HSE06 on r²SCAN geometries gives an O atom (neighbours Ga at 1.93 Å (which has 5 O), In at 2.15 Å (4 O), In at 2.19 Å (6 O), In at 2.21 Å (5 O); 3.16 Å from the defect) at an O vacancy (charge +1; the missing O was bonded to 1 In, 1 Ga and 1 Zn; nearest metals In at 2.3 Å, Zn at 2.6 Å, Zn at 2.8 Å, Ga at 2.9 Å and In at 3.1 Å) in InGaZnO4 (amorphous, low density, 5.24 g/cm³) (remark: not checked against measurements; a learned potential made the glass; it may ionize in a larger cell; this form is never the stable one in HSE06) a one-third of the trace of the ¹⁷O hyperfine tensor of -98.0 MHz, a smallest-magnitude principal component of the oxygen-17 hyperfine interaction of -89.0 MHz, a principal ¹⁷O hyperfine coupling constant of intermediate magnitude of -90.0 MHz and a principal ¹⁷O hyperfine coupling constant of largest magnitude of -116 MHz.